Calculated properties

## Cs3SbTe4 (space group P1)
r2SCAN+rVV10 results
magnetic moment: 0.0 μB per atom

## epsilon-ZrH2 (space group I4/mmm)
r2SCAN+rVV10 results
magnetic moment: 0.0 μB per atom

## Zr11Te8 (space group P2/m)
r2SCAN+rVV10 results
magnetic moment: 0.0 μB per atom

## orthorhombic Pb2MgWO6
r²SCAN results
magnetic moment: 0.0 μB per atom

## MgSb2O6 (space group P-31m)
r²SCAN results
magnetic moment: 0.0 μB per atom

## Cs2ZnO2 (space group C2/m)
r²SCAN results
magnetic moment: 0.0 μB per atom

## ScNbN2 (space group P63/mmc)
PBE results
magnetic moment: 0.0 μB per atom

## Zr2Ti5N8 (space group P-1)
r²SCAN results
magnetic moment: 0.0 μB per atom